Simulation summary

ordered HfPtSn0.5Ge0.5 (P-4m2), (1 1 2) surface plane by r2SCAN+rVV10 => surface energy 2.27 J/m2
La3ScO (Pm-3m), (2 1 1) surface plane by r2SCAN+rVV10 => surface energy 1.21 J/m2
RuIr2Zn9 (I4/mmm), (001) surface by r2SCAN => surface energy 1.54 J/m2
LiCaB9 (C2/m), (1 1 -2) surface plane by r2SCAN => surface energy 1.91 J/m2
Pb2Sn7Te10 (P4/mmm), (1 0 2) surface plane by r2SCAN+rVV10 => surface energy 0.36 J/m2
ordered Mg0.2Zn0.8S (P3m1), (11-20) surface plane by r2SCAN => surface energy 0.51 J/m2
ErNiAl (P-62m), (20-21) surface plane, spin polarisation off by r2SCAN => surface energy 1.54 J/m2
BOF (boron oxyfluoride) (Pca2_1), (0 1 0) surface plane by r2SCAN => surface energy 0.03 J/m2
La2CuO2(O2)2 (P-1), (1 0 1) surface plane by r2SCAN+U+rVV10 => surface energy 0.94 J/m2
KSnCl3 (Pnma), (121) surface by r2SCAN+rVV10 => surface energy 0.18 J/m2
CdB2O4 (cadmium metaborate) (I-4), (1 1 0) surface plane by r2SCAN => surface energy 0.88 J/m2
Co3Ru (P-6m2), (10-10) surface plane by r2SCAN => surface energy 2.26 J/m2
GeSbSe2Br (R-3m), (0001) surface plane by r2SCAN+rVV10 => surface energy 0.12 J/m2
LaY2W2N7 (Cmc21), (100) surface by r2SCAN => surface energy 1.39 J/m2
trirutile zinc antimonate, (1 0 0) surface plane by r2SCAN => surface energy 1.33 J/m2
Cs2CaCl4 (I4/mmm), (110) surface by r2SCAN => surface energy 0.24 J/m2